Computed values

Formula & System & Method & Remark & Bond dissociation energy at 0 K [eV] \\
\hline
isolated-molecule dissociation PCl₂(hmds) → PCl₂ + hmds & hmds: bis(trimethylsilyl)amido & B2GP-PLYP-D3(BJ)//ωB97X-D3(BJ) & not checked against measurements & 3.74 \\
gas-phase dissociation Si(OMe)3(dmae) → Si(OMe)2(dmae) + OCH3 & dmae: 2-dimethylaminoethoxo & ωB97M-V//ωB97X-D3(BJ) & not checked against measurements & 5.18 \\
gas-phase dissociation GeCl₃(hfac) → GeCl₃ + hfac & hfac: hexafluoroacetylacetonato & PBE0-D3(BJ)//ωB97X-D3(BJ) & not checked against measurements & 2.80 \\
the gas-phase dissociation Ge(NMe2)2 → Ge(NMe2) + NMe2 & - & CCSD(T)//ωB97X-D3(BJ) & not checked against measurements & 2.97 \\
gas-phase dissociation GeH3(OtBu) → GeH3 + OtBu & - & CCSD(T)//ωB97X-D3(BJ) & not checked against measurements & 3.83 \\
gas-phase dissociation W(O)Et4 → WEt4 + O & - & PBE0-D3(BJ)//ωB97X-D3(BJ) & not checked against measurements & 6.24 \\
gas-phase dissociation SbMe2(NEtMe) → SbMe(NEtMe) + CH3 & - & ωB97M-V//ωB97X-D3(BJ) & not checked against measurements & 2.45 \\
gas-phase dissociation As(NH2)(OtBu)2 → As(NH2)(OtBu) + OtBu & - & r²SCAN-D4//ωB97X-D3(BJ) & not checked against measurements & 3.06 \\